Calculated properties

| compound | symmetry | method | result |
|---|---|---|---|
| Ag2F6Sn | P2_1/c | r2SCAN meta-GGA | second-order elastic constant C11 28.3 GPa; second-order elastic constant C12 20.2 GPa; second-order elastic constant C13 14.8 GPa; second-order elastic constant C22 26.0 GPa; second-order elastic constant C23 16.7 GPa; second-order elastic constant C33 20.8 GPa |
| Ni4Rh5 | I4/mmm | r²SCAN + SOC | magnetocrystalline anisotropy energy per unit volume 1.02 MJ/m³; MAE 0.080 meV per magnetic atom; magnetic anisotropy field HK 3.3 T; magnetic hardness parameter κ 1.45; upper limit of the energy product 122 kJ/m³; μ₀M_spin 0.78 T |
| CuFePtRh | F-43m | r2SCAN meta-GGA | minimum iron–platinum bond distance d_min 2.59 angstrom; minimum iron–rhodium bond distance d_min 2.59 angstrom; minimum rhodium–copper bond distance d_min 2.59 angstrom |
| AgCdCl6Y | P-31c | r²SCAN+rVV10 | minimum cadmium–chlorine bond distance d_min 2.63 angstrom; minimum yttrium–chlorine bond distance d_min 2.64 angstrom; minimum silver–chlorine bond distance d_min 2.75 angstrom |
| GeMnYb | P-62m | r2SCAN meta-GGA | resistivity–mean free path product along the worst axis 185 ×10⁻¹⁶ Ω m² |
| CaGeSn | Cmcm | r2SCAN meta-GGA | L* (CIELAB colour) 82; colour parameter a* -1; CIE b* 11; chroma in the CIE L*a*b* colour space 11 |
| IrPd12Pt3 | P4/mmm | r2SCAN meta-GGA | number of electrons in occupied 5d states per Ir atom 7.8; mean energy of the filled iridium 5d states measured from the Fermi level -2.82 eV; number of electrons in occupied 4d states per Pd atom 9.2; mean energy of the filled palladium 4d states measured from the Fermi level -2.77 eV; number of electrons in occupied 5d states per Pt atom 9.0; mean energy of the filled platinum 5d states measured from the Fermi level -2.95 eV |
| Ba2CuO3 | Immm | GW (G0W0@r²SCAN) | theoretical Eg (direct) 1.72 eV; quasiparticle weight at the valence band maximum 0.67; Z(CBM) 0.65 |
| YCl3 | C2/m | HSE06 hybrid DFT | theoretical E_gap 5.9 eV |
| B6Rh12Sr | R-3m | r2SCAN meta-GGA | mean atoms-in-molecules (AIM) charge on Sr 1.46 e; mean atoms-in-molecules (AIM) charge on Rh -0.14 e; mean atoms-in-molecules (AIM) charge on B 0.03 e |
| BaIn2La2S7 | Pbam | r2SCAN meta-GGA | electron effective mass for density of states calculations 0.27 m_0; effective density of states at the conduction band edge at room temperature 3.6e+18 cm^-3; ΔE to next CB 0.21 eV; mh* 0.79 m_0; density of states effective mass of holes 0.95 m_0; effective density of states for holes at room temperature 2.3e+19 cm^-3 |
| CeCs2O12Te3 | R-3m | r²SCAN shifted to the HSE06 gap | refractive index at 589 nm (E ⊥ c) 1.90; n (E ∥ c, λ = 589 nm) 1.96 |
| IrLa3O7 | Cmcm | r2SCAN meta-GGA | number of electrons in occupied 2p states per O atom 4.8; centroid of the occupied O 2p PDOS (E_VBM = 0) -3.07 eV |
| Ba2CaPd3Sb4 | P-4m2 | r²SCAN+rVV10 | resistivity–mean free path product along the worst axis 71.5 ×10⁻¹⁶ Ω m² |
| Cl6Na2Zr | R-3 | r²SCAN+rVV10 shifted to the HSE06 gap | direct absorption edge (α = 1 μm⁻¹) 4.98 eV; theoretical absorption onset energy minus bandgap 0.07 eV; direct absorption edge (α = 10 μm⁻¹) 5.14 eV; coefficient of direct absorption for 589 nm light 0.00 per μm; photovoltaic efficiency limit of a 0.5 μm film from direct optical transitions 0.0 % |
| CsNdO12P4 | P2_1 | r2SCAN meta-GGA | number of electrons in occupied 2p states per O atom 5.0; centroid of the occupied O 2p PDOS (E_VBM = 0) -2.67 eV |
| Cd2FeO8P2 | P-1 | r²SCAN+U shifted to the HSE06 gap | n(589 nm) at 35° from c 1.74; n (λ = 589 nm, E at 29° to a) 1.76; principal refractive index at 589 nm (51° from b) 1.77 |
| KS5Ta | P2_1/c | r2SCAN meta-GGA | S–S nearest-neighbor distance 2.06 angstrom; minimum tantalum–sulfur bond distance d_min 2.45 angstrom; minimum potassium–sulfur bond distance d_min 3.24 angstrom |
| Ir3Rh3W2 | Amm2 | r2SCAN meta-GGA | formation energy from the elements -0.3 eV atom⁻¹ |
| Ga2Rh9W | P4/mmm | r2SCAN meta-GGA | ħω_p (intraband, unscreened) 4.45 eV; lowest bare plasma energy over all polarisations 3.47 eV; lowest plasmon frequency 21.85 eV; localised surface plasmon Q factor (−ε1/ε2) for 633 nm light 0.04; solar absorptance αs (opaque) 32 %; T_lum (film thickness 10 nm) 11 % |
| IrMgPtZr | I-4m2 | r2SCAN meta-GGA | density of states at the Fermi level with spin-orbit coupling 0.28 per eV per atom; cohesion energy calculated with SO coupling 5.61 eV atom⁻¹ |
| Ca2SSe | P4/mmm | r²SCAN shifted to the HSE06 gap | n(0) 2.18; ε∞ 4.77; 589 nm refractive index 2.28; Δn(λ → ∞) 0.002; Δn at 589 nm 0.003; Abbe number 17 |
| CuC3N7H4 | P-1 | r²SCAN+rVV10 | number of electrons in occupied 1s states per H atom 0.6; centroid of the occupied H 1s PDOS (E_VBM = 0) -5.71 eV |
| V2FeB2 | Immm | r2SCAN meta-GGA | interband contribution to ε2 at 3 eV 19; interband contribution to ε2 at 5 eV 10 |